[r²SCAN+U] MgNiCoF₆ (space group P3̄1c), at a temperature of 600 K: κL,a = 4.2 W m⁻¹ K⁻¹, LTC along the b-axis = 4.2 W m⁻¹ K⁻¹, κL along c = 3.6 W m⁻¹ K⁻¹
[r²SCAN+rVV10] CsAuSe₃ (space group C2/c), at a temperature of 300 K: phononic part of the thermal conductivity = 0.55 W m⁻¹ K⁻¹, isotopically pure lattice thermal conductivity = 0.55 W m⁻¹ K⁻¹, κL at 100 nm grain size = 0.49 W m⁻¹ K⁻¹, lattice heat diffusivity = 0.43 mm²/s, ρc_v = 1.29 MJ/(m³ K), heat-capacity-weighted anharmonic linewidth (% of frequency) = 4.3
[r²SCAN+U] LuMoO4 (space group C2/c), at 300 K: phononic part of the thermal conductivity = 6.0 W m⁻¹ K⁻¹, isotopically pure lattice thermal conductivity = 6.0 W m⁻¹ K⁻¹, κL at 100 nm grain size = 4.0 W m⁻¹ K⁻¹, lattice heat diffusivity = 2.2 mm²/s, ρc_v = 2.69 MJ/(m³ K), heat-capacity-weighted anharmonic linewidth (% of frequency) = 2.0
[r2SCAN] ordered Ca₂Ge₀.₅Si₀.₅ (space group R3̄m), at a temperature of 300 K: κL,a = 5.1 W m⁻¹ K⁻¹, LTC along the b-axis = 5.1 W m⁻¹ K⁻¹, κL along c = 5.3 W m⁻¹ K⁻¹
[r2SCAN] Er(SeO₃)F (space group P2₁/c), at a temperature of 600 K: phononic part of the thermal conductivity = 1.6 W m⁻¹ K⁻¹, isotopically pure lattice thermal conductivity = 1.6 W m⁻¹ K⁻¹, κL at 100 nm grain size = 1.4 W m⁻¹ K⁻¹, lattice heat diffusivity = 0.56 mm²/s, ρc_v = 2.94 MJ/(m³ K), heat-capacity-weighted anharmonic linewidth (% of frequency) = 4.9
[r2SCAN] KNaTiO₃ (space group C2/c), at a temperature of 300 K: κL,a = 3.2 W m⁻¹ K⁻¹, LTC along the b-axis = 3.0 W m⁻¹ K⁻¹, κL along c = 6.1 W m⁻¹ K⁻¹
[r2SCAN] lithium gadolinium tetraphosphate (space group C2/c), at a temperature of 300 K: κL,a = 3.1 W m⁻¹ K⁻¹, LTC along the b-axis = 2.8 W m⁻¹ K⁻¹, κL along c = 2.7 W m⁻¹ K⁻¹
[r²SCAN+rVV10] K2S2 (space group P-62m), at 300 K: κL,a = 2.0 W m⁻¹ K⁻¹, LTC along the b-axis = 2.0 W m⁻¹ K⁻¹, κL along c = 1.6 W m⁻¹ K⁻¹
[r2SCAN] lanthanum oxyselenide (space group P3̄m1), at a temperature of 600 K: κL,a = 5.0 W m⁻¹ K⁻¹, LTC along the b-axis = 5.0 W m⁻¹ K⁻¹, κL along c = 4.1 W m⁻¹ K⁻¹
[r²SCAN+U] rutile-type cobaltous fluoride, at a temperature of 300 K: κL,a = 8.6 W m⁻¹ K⁻¹, LTC along the b-axis = 8.6 W m⁻¹ K⁻¹, κL along c = 14 W m⁻¹ K⁻¹
[r2SCAN] PdAlCr₄S₈ (space group I4̄m2), at a temperature of 600 K: κL,a = 4.3 W m⁻¹ K⁻¹, LTC along the b-axis = 4.3 W m⁻¹ K⁻¹, κL along c = 4.2 W m⁻¹ K⁻¹
[r²SCAN+rVV10] Sr2OTe (space group P4/nmm), at 300 K: phononic part of the thermal conductivity = 4.6 W m⁻¹ K⁻¹, isotopically pure lattice thermal conductivity = 4.7 W m⁻¹ K⁻¹, κL at 100 nm grain size = 3.5 W m⁻¹ K⁻¹, lattice heat diffusivity = 3.2 mm²/s, ρc_v = 1.44 MJ/(m³ K), heat-capacity-weighted anharmonic linewidth (% of frequency) = 2.0